Simulation summary

| Crystal | Case | Functional | Remark | Result |
|---|---|---|---|---|
| uncovered (111) face of copper | I atom (bonded to 3 Cu of the surface; one of 2 alike) of reacted BI3 (split into BI (on Cu) and 2 × I (on Cu)), adsorption density 1.14 nm⁻² | PBEsol ΔSCF on r2SCAN+rVV10 geometries | its lab check passed, but had no case like this; other products may be lower | binding energy of the I 3d5/2 photoemission line (zero at the Fermi level, calibrated using one measured line) 619.39 eV |
| bare W(110) | I atom (bonded to Si, and to W of the surface; one of 2 alike) of intact adsorbed SiH2I2, coverage 0.88 per nm² | r2SCAN ΔSCF on r2SCAN+rVV10 geometries | its lab check passed, but had no case like this; at best metastable, as a reacted form is lower | binding energy of the I 3d5/2 photoemission line (zero at the Fermi level, calibrated using one measured line) 619.62 eV |
| adsorbate-free (111) surface of CoSi2 with Si/Co/Si as its top three atomic layers | I atom (bonded to Ti) of intact adsorbed TiI4, adsorption density 0.91 nm⁻² | RPBE ΔSCF on r2SCAN+rVV10 geometries | its lab check passed, but had no case like this; partly dissociated, with a bond stretched by over 18%; at best metastable, as a reacted form is lower | binding energy of the I 3d5/2 photoemission line (zero at the Fermi level, calibrated using one measured line) 619.14 eV |
| hydroxylated α-cristobalite SiO2(101) (single silanols, 4.9 OH/nm²) | I atom (bonded to Ga; accepting an H bond from O; one of 3 alike) of intact adsorbed GaI3, adsorption density 0.61 nm⁻² | HSE06 ΔSCF on r2SCAN+rVV10 geometries | its lab check passed, but had no case like this | I 3d5/2 binding energy (referenced to the vacuum level of the adsorbate-free surface, calibrated to one measured line) 625.60 eV |
| clean NiSi(010) slab (Miller indices referred to the Pnma cell with b shortest) | I atom (bonded to Ti, and to Si of the surface) of intact adsorbed TiI4, adsorption density 0.89 nm⁻² | RPBE ΔSCF on r2SCAN+rVV10 geometries | its lab check passed, but had no case like this; the thin slab distorts; the surface is metastable, as it has a lower form; partly dissociated, with a bond stretched by over 18%; at best metastable, as a reacted form is lower | binding energy of the I 3d5/2 photoemission line (zero at the Fermi level, calibrated using one measured line) 619.27 eV |
| fluorinated anatase TiO2(101) surface holding 5.2 bridging and 5.2 terminal F per nm² | I atom (in H2ISi; bonded to Si) of reacted SiH2I2 (split into FH2ISi (with F from the slab, with no bond to the surface) and I (on Ti)), adsorption density 0.86 nm⁻² | HSE06 ΔSCF on r2SCAN+rVV10 geometries | its lab check passed, but had no case like this; other products may be lower | I 3d5/2 binding energy (referenced to the vacuum level of the adsorbate-free surface, calibrated to one measured line) 626.17 eV |
| bare, unpassivated (10-10) AlN | I atom (in H2ISi; bonded to Si, and to Al of the surface) of reacted SiH2I2 (split into H2ISi (on Al and N) and I (on Al)), adsorption density 1.08 nm⁻² | HSE06 ΔSCF on r2SCAN+rVV10 geometries | its lab check passed, but had no case like this; other products may be lower | I 3d5/2 binding energy (referenced to the vacuum level of the adsorbate-free surface, calibrated to one measured line) 625.29 eV |